First-principles data

SevenNet-0 (machine-learned potential) predicts that ordered BaHf0.5Zr0.5O3 in P4/mmm (-1% uniaxial strain parallel to [110]) has an energy relative to the unstrained cell of 1.080 meV/atom and a uniaxial stress, positive in tension of -2.292 GPa.